DFT results

[DFT (PBEsol)] hexagonal Mo3KTe3 in P6_3/m, hexagonal, W at the Mo position, 16.7% W-doped: a-axis length = 9.579 Å, cell parameter along the c axis = 4.564 Å, ⟨d⟩ from the doped site to its 10 NNs = 2.757 Å, relative variation of the volume per atom = 0.204 %
[DFT (PBEsol)] rhombohedral ordered Sn0.1Si0.9 in R3m, rhombohedral, Al at the Sn position, substitution level 1/4: ΔE_sub = -0.2 eV
[HSE06@PBE] antifluorite K2S, (1 1 1) slab, 12.5 Å thick film: calculated direct gap Eg,dir = 3.200 eV
[DFT (PBEsol)] orthorhombic ZrHf5Sc2N2 in Amm2, orthorhombic (remark: doubtful: the average over energy may be far from the value at the Fermi level itself, and can even change the other way): average DOS within approximately ±0.4 eV of the Fermi level = 0.658 states/eV per atom
[RPBE] hexagonal TiB2, neutral vacant B site, 24-atom supercell, Ti-rich conditions (remark: doubtful: it includes the strain energy of another functional's geometry): formation energy = 1.9 eV
[DFT (PBE)] monoclinic NbBiO4 in P2/c, monoclinic, Ta at the Nb position, substitution level 1/4: ΔE_sub = -0.6 eV
[revTPSS] In2Mn2O7 in Fd-3m, neutral Mn vacancy, 44-atom cell: total spin moment ms of the cell = 17 μB, highest spin magnetic moment among all atomic sites = 2.885 μB
[DFT-LDA] hexagonal GeC in P6_3/mmc, hexagonal, free-standing 2D crystal, number of layers: 2: conduction band minimum below the vacuum level = 4.1 eV
[WC] cubic MoCr in Pm-3m, cubic (remark: doubtful): volume per atom = 13 Å3/atom
[HSE06 hybrid DFT] HfGeTe4 in Cmc21, neutral Ge vacancy, 36-atom cell: highest spin magnetic moment among all atomic sites = 0.000 μB
[r²SCAN+D3(BJ)] Zn2STe in P3m1, (11-20) surface, 8.1 Å film: calculated band gap = 2.5 eV [observed: bulk ZnS0.5Te0.5 (alloy): band gap = 2.36 eV]
[PET-OMat-S (machine-learned potential)] SnSiGe2S8 in C2: incompressibility = 17 GPa
[BLYP] NaTl-type LiCd in Fd-3m, (111) surface, 11.5 Å film: work function = 3.5 eV
[DFT (PBEsol)] trigonal TiSSe in P3m1, trigonal (remark: doubtful: it includes the strain energy of another functional's geometry): heat of formation = -1.3 eV atom⁻¹
[DFT-LDA] hexagonal close-packed Ru, (11-20) slab, 9.5 Å thick film: average DOS within approximately ±0.2 eV of the Fermi level = 1.431 states/eV per atom
[HSE06@PBE] trigonal ZnCd2Te3 in P3m1, trigonal, (11-20) slab, 6.9 Å thick film: calculated band gap = 2.2 eV
[r2SCAN meta-GGA] GaSe in P-6m2, sheet, 1 layer: conduction band minimum below the vacuum level = 3.6 eV [observed: GaSe (phase not stated): electron affinity = 3.35 eV]
[DFT (PBE)] Th2S3-type Ti2O3, (0 0 1) slab, 12.3 Å thick film: specific surface energy = 1.8 J/m²
[DFT-LDA] rock-salt CsI, (0 0 1) slab, 15.3 Å thick film: specific surface energy = 0.1 J/m²
[PBE+D3(BJ)] tetragonal SiV2MoO10 in P-4, tetragonal: incompressibility = 36 GPa
[vdW-DF-cx] rutile-type RuO2, neutral vacant Ru site, 24-atom supercell, Ru-rich conditions (remark: doubtful: it includes the strain energy of another functional's geometry): formation energy = 3.2 eV
[LAK] orthorhombic PdNi2CoSi8 in Pmm2, orthorhombic (remark: doubtful: it includes the strain energy of another functional's geometry): heat of formation = -0.1 eV atom⁻¹
[HSE06 hybrid DFT] Bi2Te2S, free-standing 2D crystal: calculated band gap = 1.5 eV
[r2SCAN meta-GGA] wurtzite CdSe in P63mc, (10-10) surface, 14.9 Å film: conduction band minimum below the vacuum level = 4.5 eV [observed: CdSe (hexagonal, P63mc): electron affinity = 4.95 eV]